Computed values

zinc-blende Al0.67Sc0.33N doped with 18.8% Ca on the cation sublattice and compensated by 6.25% vacancies on the N sublattice (relaxed lattice parameters and positions (zero stress), one Al23Sc16Ca9N45 SQS, no configurational averaging) was studied in r²SCAN (remark: not checked against measurements), where its a lattice parameter equals 4.690 Å. An O atom (bonded to 2 In and 1 Zn at 1.92 to 2.14 Å) in amorphous In-Ga-Zn oxide (In:Ga:Zn = 5:1:6) (defect-free, quenched sample 4) was studied in LAK on r2SCAN geometries (remark: such values missed their lab check; a learned potential made the glass), where its ¹⁷O QCC (C_Q) equals 4.33 MHz. Within DD-r2SCAN, a Va_Al-F_O pair in theta-Al2O3 (ground-state structure at each charge state q) (remark: not checked against measurements) is found to have an acceptor ionization energy (0/1-) of 2.19 eV, a pressure coefficient of the (0/-1) charge transition level with respect to the valence band edge of -12 meV/GPa and a shift per unit pressure of the (0/-1) trap depth measured from the conduction band edge, E_C − E_T of 58 meV/GPa. Within r²SCAN, a Zn atom (bonded to 4 O; 3.50 Å from the defect) at an O vacancy holding one H (charge -1; as H on metal; the missing O was bonded to 3 Ga; nearest metals Ga at 1.9 Å, Ga at 2.4 Å, Ga at 2.5 Å, Ga at 2.7 Å and Zn at 3.4 Å) in amorphous phase of InGaZnO4 (3 K/ps quench) (remark: such values missed their lab check; a learned potential made the glass; it may ionize in a larger cell; metals trap two of the electrons, and in HSE06 such forms are almost never as stable as charge +1) is found to have a C_Q (e²qQ/h) of ⁶⁷Zn of 29.6 MHz and an electric-field-gradient (EFG) asymmetry η of 0.70. Within r2SCAN+rVV10, bis(ethylcyclopentadienyl)ruthenium adsorbed on a full inhibitor layer of hexamethyldisilazane (bound by SiMe3(NHSiMe3) + H* → SiC3H9* + SiC3H11N; 0.7 per nm²) on methylated amorphous SiO2 with 2.8 Si-CH3/nm² and 1.4 OH/nm² (model of SiOCH) (1.45 nm² of surface per supercell) (remark: one patch of a glass that a learned potential made; the slab may have a lower form) is found to have a closest H···O contact, H of the molecule to O of the surface of 2.51 Å, an elevation of the precursor's Ru above the highest non-hydrogen atom of the undisturbed layer of 0.0 Å and a Bader charge of the adsorbate of 0.01 e. Within r2SCAN-D4//PBE0-D3(BJ), the gas-phase reaction BMe2(OiPr) → BMe2(OH) + propene (remark: not checked against measurements) is found to have a ΔH^‡(298 K), single step of 230.2 kJ mol⁻¹. an adlayer of atomic N on Si-terminated Mo5Si3(110) (1.01 nm² cell) was studied in harmonic free energies on r2SCAN+rVV10//rev-vdW-DF2 (remark: not checked against measurements; rough, and ignores reactions), where its equilibrium surface density of the adlayer, 400 °C, 10 Pa N2 equals 1.0 per nm². Within r²SCAN, C_i at the (101) twin in C54 TiSi2 (most stable interstitial site, one solute atom per 0.80 nm², with a the shortest axis and c the longest) (remark: not checked against measurements) is found to have an E_segr vs interstitial solute in bulk TiSi2 (<0 = bound) of -1.05 eV. Within RPBE on r2SCAN geometries, Zn_Pt at the (111) CTB in Pt in Fm-3m (remark: not checked against measurements) is found to have a segregation energy at the site closest to the fault plane (negative = bound) of 0.015 eV and an E_seg at the most stable site near the fault, negative for binding of -0.012 eV. Within PBEsol, the V vacancy on Si/V-terminated C40 VSi2(11-20) (ideal cut, lowest-energy termination) (remark: not checked against measurements; a lower form of the defect may exist; may include the magnetism of the slab's underside; uses lower magnetic states in which it wasn't relaxed; this ideal face wouldn't be stable in equilibrium) is found to have an effective energy of formation at 300 °C with respect to the bulk stoichiometric crystal of 0.22 eV. Within r2SCAN + T-matrix and Boltzmann transport, Be on Ga's site in beta-Ga2O3 in C2/m (tetrahedral Ga site, charge -1, no free-carrier scattering, 1e20 defects/cm³) (remark: this method missed its lab check on dopants that give free carriers; the defect's scattering is probably a little low; the change in the bonds probably reaches beyond the atoms calculated; the longest shear waves are probably too slow) is found to have a ⟨τ_ph-def⁻¹⟩ at 1 THz (IFC perturbation only) of 0.052 ns⁻¹. Within r2SCAN+rVV10, wz-AlN with a cation-site Sc concentration of 41.7% ((0001) film under -3% biaxial strain, one quasirandom Al28Sc20N48 supercell, lowest of the unconstrained polarization-reversal paths found, 48 f.u. reversed) (remark: not checked against measurements) is found to have a barrier height for polarization switching of 67.9 meV per formula unit. An ordered monolayer of the amine C12H27N (R-NH2 → RNH2*, R = dodecyl) on pristine Ru(0001) was studied in rev-vdW-DF2 (remark: this kind of calculation missed its lab check), where its packing density with the lowest energy per molecule among 3.97, 4.54 and 5.29 equals 3.97 molecules/nm². Within r2SCAN-D4//ωB97X-D3(BJ), the gas-phase dissociative ionization e⁻ + InMe(NEtMe) → In(NEtMe) + CH3⁺ + 2 e⁻ (remark: not checked against measurements) is found to have a thermochemical reaction threshold ΔE(0 K) of 10.90 eV. An In atom (bonded to 6 O; 2.16 Å from the defect) at an O vacancy (charge +2; the missing O was bonded to 2 In and 1 Ga; nearest metals In at 2.1 Å, In at 2.2 Å, Ga at 2.2 Å, In at 3.2 Å and In at 3.9 Å) in amorphous InGaZnO_x (In/Ga/Zn molar ratio 4/1/1) was studied in HSE06 on r2SCAN geometries (remark: such values missed their lab check, which had only other elements; a learned potential made the glass), where its ¹¹⁵In NQCC (C_Q) equals 215 MHz. Within LAK on r2SCAN geometries, an In atom (bonded to 6 O; 2.62 Å from the defect) at interstitial H (charge +1; as a hydroxyl; nearest metals In at 2.6 Å, In at 2.7 Å, In at 2.7 Å, Zn at 2.8 Å and Ga at 3.2 Å) in amorphous InGaZnO_x (In/Ga/Zn molar ratio 2/1/1) (remark: such values missed their lab check, which had only other elements; a learned potential made the glass) is found to have a ¹¹⁵In NQCC (C_Q) of 142 MHz.